Compound & Symmetry & Case & Theory & Remark & Energy relative to the P-4m2 ordering with 100% unlike pairs [meV/atom] \\
\hline
ordered MgHf0.5Zr0.5RhGa & P-4m2 & P-4m2-ordered, unlike-pair fraction 33% & GGA-PBEsol & doubtful & 24.71 \\
ordered Hf0.5Ti0.5NiCuIn & P-4m2 & P-4m2-ordered, unlike-pair fraction 67% & MACE-MPA-0 (machine-learned potential) & - & 152.7 \\
Ti2Ru2CoCuAl2 & P-4m2 & P-4m2-ordered, unlike-pair fraction 33% & r2SCAN meta-GGA & doubtful & -27.55 \\